Calculated properties

Hg7 Rb2 in P-3m1 | r2SCAN | EPC constant λ: 0.92 | share of the total EPC constant due to the three lowest-frequency phonon branches: 45 % | SC transition temperature (Tc): 1.7 K | superconducting critical temperature Tc (anisotropic calculation): 2.1 K | superconducting transition temperature from the McMillan formula: 1.8 K | Tc^AD: 1.9 K
Al4 Au1 Pt1 in P4/mmm | r2SCAN | EPC constant λ: 0.39 | share of the total EPC constant due to the three lowest-frequency phonon branches: 34 % | SC transition temperature (Tc): 0.24 K | superconducting critical temperature Tc (anisotropic calculation): 0.24 K | superconducting transition temperature from the McMillan formula: 0.32 K | Tc^AD: 0.32 K